According to r2SCAN+rVV10, the reaction Al-O-H* + SiH(NMe2)3 → Al-O-SiH(NMe2)2* + HNMe2 (next cycle's ligand exchange; following O-H* + AlMe3 → O-AlMe2* + CH4 and then O-AlMe2* + H2O → O-AlMe(OH)* + CH4 and then O-AlMe(OH)* + H2O → O-Al(OH)2* + CH4; the grafted Al is bonded to one O and one OH of the surface) on α-cristobalite SiO2(101) slab with 4.9 single Si–OH groups per square nanometer of surface (lateral cell size 1.63 nm²) (remark: the saddle covers only part of the step; the starting surface has a lower form) has a saddle-point distance R(H···N) of the bond formed in the reaction of 1.03 Å, a saddle-point distance R(Si···O) of the bond formed in the reaction of 1.85 Å, a saddle-point distance R(H···O) of the bond formed in the reaction of 1.16 Å, a transition-state O-H bond length, shorter of the two bonds broken of 1.27 Å, a transition-state O-H bond length, longer of the two bonds broken of 1.80 Å and a TS bond length of the scissile Si-N bond of 1.96 Å.